Computed values

Task: estimate the hybrid DFT (HSE06) result for the point defect Ag<sub>Mg</sub> in MgScPt intermetallic (P31m) (1 of 9 replaced).
Answer: substitution energy 0.6 eV

Task: estimate the DFT (r2SCAN) result for the point defect Te<sub>As</sub> (next to 3 Al and 1 In) in indium aluminum arsenide In<sub>4</sub>Al<sub>3</sub>As<sub>7</sub> (Imm2) (1 of 14 replaced) (remark: doubtful).
Answer: substitution energy 1.1 eV

Q: What does DFT-LDA give for the point defect As<sub>Se</sub> (site 1 of 3) in Rb<sub>2</sub>Sb<sub>2</sub>SSe<sub>3</sub> (P1) (1 of 12 replaced) (remark: doubtful: it includes the strain energy of another functional's geometry)?
A: The substitution energy is 1.8 eV.

Task: estimate the PET-OMAD-S (machine-learned potential) result for the point defect In<sub>Si</sub> in zirconium nickel silicide ZrNi<sub>2</sub>Si<sub>2</sub> (I4/mmm) (1 of 10 replaced).
Answer: substitution energy 2.5 eV

Q: What does hybrid DFT (HSE06) give for the point defect Ge<sub>Sn</sub> (9-fold site) in Sr<sub>3</sub>Ga<sub>2</sub>Sn<sub>3</sub> intermetallic (P2<sub>1</sub>/m) (1 of 12 replaced)?
A: The substitution energy is 0.2 eV.

Q: What does r²SCAN+SOC give for the point defect S<sub>N</sub> in scandium indium gallium nitride Sc<sub>4</sub>InGaN<sub>2</sub> (P-6m2) (1 of 8 replaced)?
A: The substitution energy is 0.7 eV.

Q: What does PET-OMat-S (machine-learned potential) give for the point defect Ta<sub>Ge</sub> in Ge<sub>2</sub>N<sub>2</sub>O (Cm) (1 of 12 replaced)?
A: The substitution energy is -1.4 eV.

Task: estimate the DFT (PBEsol) result for the point defect In<sub>Si</sub> in CdSiAs<sub>2</sub> (P-4m2) (1 of 8 replaced).
Answer: substitution energy -0.4 eV

Task: estimate the PET-OMat-S (machine-learned potential) result for the point defect Mg<sub>Co</sub> in Ta<sub>2</sub>Co intermetallic (I4/mcm) (1 of 8 replaced).
Answer: substitution energy 3.1 eV

Q: What does PET-MAD-S 1.6 (machine-learned potential) give for the point defect N<sub>S</sub> (next to 1 Ti) in Ti<sub>2</sub>Sn<sub>3</sub>S<sub>6</sub>Se<sub>4</sub> (P-1) (1 of 12 replaced) (remark: doubtful: it includes the strain energy of another functional's geometry)?
A: The substitution energy is 1.9 eV.

Q: What does GAM give for the point defect Ni<sub>Pt</sub> in PtZn<sub>7</sub> intermetallic (Fm-3m) (1 of 4 replaced)?
A: The substitution energy is 0.8 eV.

Task: estimate the PET-OMat-S+D3(BJ) (machine-learned potential) result for Ru substituting for Ga in beta-GaSe (P63/mmc) (1 in 16).
Answer: substitution energy 2.7 eV

Q: What does DFT (r2SCAN) give for the point defect Sn<sub>Al</sub> in Nb<sub>2</sub>Cr<sub>3</sub>Al intermetallic (R-3m) (1 of 4 replaced)?
A: The substitution energy is 1.2 eV.

Task: estimate the DFT-LDA result for Bi substituting for S (site 3 of 3) in Cu3SbS4 (Pmn21) (1 in 16).
Answer: substitution energy 1.5 eV

Q: What does PET-OMAD-S (machine-learned potential) give for the point defect Ta<sub>Nb</sub> (5-fold site) in barium niobium oxide Ba<sub>2</sub>Nb<sub>5</sub>O<sub>9</sub> (P4/mmm) (1 of 10 replaced)?
A: The substitution energy is -0.1 eV.

Task: estimate the DFT-LDA result for Cr substituting for Ge in A15 V3Ge (Pm-3n) (1 in 8) (remark: doubtful: it includes the strain energy of another functional's geometry).
Answer: substitution energy 1.1 eV

Task: estimate the DFT (r2SCAN) result for Cl substituting for S (site 1 of 2) in Y4CS3 (I4/mmm) (1 in 12).
Answer: substitution energy 1.3 eV

Q: What does r²SCAN+D3(BJ)-ATM give for Br substituting for S (site 1 of 4) in TiMo3S4Se4 (P3m1) (1 in 16)?
A: The substitution energy is 1.3 eV.

Task: estimate the hybrid DFT (HSE06) result for the point defect Ni<sub>Al</sub> (site 1 of 3) in orthorhombic MnAl<sub>6</sub> (1 of 24 replaced).
Answer: substitution energy -0.3 eV

Task: estimate the DFT (r2SCAN) result for the point defect Sb<sub>Pb</sub> in CsKMgPb intermetallic (Pm) (1 of 12 replaced).
Answer: substitution energy -0.8 eV

Task: estimate the MS-B86bl result for Au substituting for Mo in D019 MoCo3 (P63/mmc) (1 in 6) (remark: doubtful: it includes the strain energy of another functional's geometry).
Answer: substitution energy 1.7 eV

Task: estimate the DFT (PBEsol) result for the point defect In<sub>Si</sub> (site 1 of 6) in ordered Si<sub>1.5</sub>Ge<sub>0.5</sub>C (P1) (1 of 12 replaced) (remark: doubtful: two programs disagree under PBEsol).
Answer: substitution energy 2.1 eV

Q: What does MACE-MPA-0 (machine-learned potential) give for the point defect Ba<sub>Cs</sub> in cesium lead arsenide CsPbAs (Cm) (1 of 12 replaced)?
A: The substitution energy is -0.7 eV.

Task: estimate the SCAN+rVV10 result for the point defect Si<sub>Ge</sub> in scandium zinc aluminum germanide Sc<sub>3</sub>ZnAl<sub>3</sub>Ge<sub>2</sub> (P31m) (1 of 6 replaced) (remark: doubtful: it includes the strain energy of another functional's geometry).
Answer: substitution energy 0.1 eV

Task: estimate the MACE-MPA-0 (machine-learned potential) result for the point defect Ca<sub>Sr</sub> in strontium copper chromium arsenide SrCuCrAs<sub>2</sub> (I-4m2) (1 of 5 replaced).
Answer: substitution energy 0.3 eV

Task: estimate the optB88-vdW result for Ca substituting for Ag in AgZn2GaO4 (I-42m) (1 in 4) (remark: doubtful: it includes the strain energy of another functional's geometry).
Answer: substitution energy -5.2 eV

Task: estimate the DFT (PBEsol) result for the point defect In<sub>Zn</sub> in Zn<sub>2</sub>Sn<sub>2</sub>PSb<sub>3</sub> (C2) (1 of 8 replaced) (remark: doubtful).
Answer: substitution energy 0.4 eV

Task: estimate the DFT (PBEsol) result for the point defect Pb<sub>Tl</sub> in francium thallium rhodium fluoride Fr<sub>2</sub>TlRhF<sub>6</sub> (Fm-3m) (1 of 4 replaced) (remark: doubtful).
Answer: substitution energy 0.8 eV

Task: estimate the r²SCAN+D3(BJ)-ATM result for the point defect Si<sub>Hf</sub> in cotunnite HfO<sub>2</sub> (1 of 16 replaced).
Answer: substitution energy 4.1 eV

Task: estimate the DFT (r2SCAN) result for the point defect Pt<sub>Ni</sub> (site 2 of 3) in Ni<sub>8</sub>In<sub>2</sub>Bi intermetallic (P4/mmm) (1 of 32 replaced).
Answer: substitution energy -0.6 eV

Q: What does r²SCAN+D3(BJ) give for the point defect Sb<sub>P</sub> (site 2 of 2) in CsSiP<sub>2</sub>O<sub>7</sub>F (P2<sub>1</sub>) (1 of 8 replaced) (remark: doubtful: the cell isn't fully relaxed)?
A: The substitution energy is 5.2 eV.

Q: What does DFT (r2SCAN) give for Rh on the Ru site (Rh_{Ru}) in RuNaF₆ (#148) (1/4 substitution) (remark: doubtful: it relaxed to a cell whose proportions differ from the given one's by over 8%)?
A: The substitution energy is 2.7 eV.